Calculated properties

## ordered In0.1Ga0.1Al0.8As0.4P0.6 in Pm
PBEsol results
extinction coefficient at 193 nm: 2.675

## TaNbMo2 in Pmmm, -2% biaxial strain in the (010) plane
r2SCAN results
remark: without LO-TO splitting
highest zone-center phonon frequency: 266 cm⁻¹

## Ti5Ir in Cmmm
HSE06 results
remark: doubtful: it includes the strain energy of another functional's geometry
energy relative to the C2/m structure: 21.61 meV/atom

## Mn2Al2Si in P-3m1
MACE-MPA-0 (machine-learned potential) results
bulk modulus: 113 GPa